{"formula": "Pb₂Si₃O₈", "sg": "C2/m, No. 12", "xc": "r²SCAN", "remark": "doubtful: it relaxed to a cell whose proportions differ from the given one's by over 8%", "harmonic mean of the directional hole effective masses [m_e]": 1.818}